The point defect Rh_Si in beta-silicon carbide (in its lowest form at each charge) was studied in HSE06 (remark: the spin is unsure; not checked against measurements), where its minimum principal component of the elastic dipole tensor, charge state -1, Fermi level at the valence band maximum (positive for expansion) equals 4.6 eV, its P_2 (principal elastic dipole components ordered P_1 ≤ P_2 ≤ P_3, positive = expansive), q = -1, E_F = E_VBM equals 10.6 eV and its maximum eigenvalue of the elastic dipole tensor P_ij for q = -1 and E_F = E_VBM (positive = expansive) equals 10.6 eV.

Within DD-r2SCAN, Cr on Ga's site in wurtzite GaN (P63mc) (in its lowest form at each charge) (remark: not checked against measurements) is found to have a P_min (q = 0), lowest principal value of the elastic dipole tensor P_ij (P > 0 for expansion) of -0.7 eV, a P_2 (q = 0), elastic dipole tensor eigenvalue with P_1 ≤ P_2 ≤ P_3 (positive for expansion) of 1.2 eV and a largest principal value of the elastic dipole tensor in charge state 0 (positive for lattice expansion) of 5.2 eV.

The point defect Zn_i in InGaZnO4 (IGZO) (P2/m) (with its cations ordered, in its lowest form at each charge) was studied in HSE06 (remark: the same atoms are lower as another defect; not checked against measurements), where its minimum principal component of the elastic dipole tensor, charge state +2, Fermi level at the valence band maximum (positive for expansion) equals 7.8 eV, its P_2 (principal elastic dipole components ordered P_1 ≤ P_2 ≤ P_3, positive = expansive), q = +2, E_F = E_VBM equals 14.8 eV and its maximum eigenvalue of the elastic dipole tensor P_ij for q = +2 and E_F = E_VBM (positive = expansive) equals 32.6 eV.

Within r²SCAN, the Li_i–N_O pair in monoclinic hafnium dioxide (in its lowest form at each charge) (remark: the pair may not be bound; not checked against measurements) is found to have a minimum principal component of the elastic dipole tensor, charge state +2, Fermi level at the valence band maximum (positive for expansion) of 2.5 eV, a P_2 (principal elastic dipole components ordered P_1 ≤ P_2 ≤ P_3, positive = expansive), q = +2, E_F = E_VBM of 11.2 eV and a maximum eigenvalue of the elastic dipole tensor P_ij for q = +2 and E_F = E_VBM (positive = expansive) of 12.0 eV.